{"compound": "Si(100)-(2×1) with Br-saturated dimers (1 Br on each dimer Si)", "system": "recoil ejection of SiBr from the surface, 17.36 eV of recoil energy imparted along the outward normal to the entire SiBr moiety, attached via 3 Si–Si bonds with its Si lying 2.10 Å beneath the topmost atom, 1.18 nm² simulation cell, 0 K, single run", "method": "r2SCAN molecular dynamics", "normal kinetic energy of SiBr at 77.09 fs [eV]": 8.54, "normal kinetic energy of SiBr at 90.5 fs [eV]": 8.20, "normal kinetic energy of SiBr at 103.54 fs [eV]": 8.04}